Simulation summary

Task: estimate the r2SCAN result for HoAgSn (space group #186) (remark: metallic, and in good metals electrons carry most of the heat).
Answer: bulk over shear modulus 1.74, longitudinal sound speed 3.91 km/s, transverse sound speed 2.23 km/s, mean sound speed 2.48 km/s, Debye temperature 258 K and minimum lattice thermal conductivity 0.57 W/(m K)

Task: estimate the r2SCAN+rVV10 result for C9H7FO2S (space group #2).
Answer: bulk over shear modulus 2.67, longitudinal sound speed 3.53 km/s, transverse sound speed 1.77 km/s, mean sound speed 1.98 km/s, Debye temperature 272 K and minimum lattice thermal conductivity 0.84 W/(m K)

Task: estimate the r2SCAN result for DyPt8P2 (space group #12) (remark: metallic, and in good metals electrons carry most of the heat).
Answer: bulk over shear modulus 3.71, longitudinal sound speed 4.01 km/s, transverse sound speed 1.79 km/s, mean sound speed 2.02 km/s, Debye temperature 237 K and minimum lattice thermal conductivity 0.66 W/(m K)

Task: estimate the r2SCAN result for TiMn6Si6 (space group #191) (remark: metallic, and in good metals electrons carry most of the heat).
Answer: bulk over shear modulus 1.32, longitudinal sound speed 7.93 km/s, transverse sound speed 4.87 km/s, mean sound speed 5.38 km/s, Debye temperature 687 K and minimum lattice thermal conductivity 1.8 W/(m K)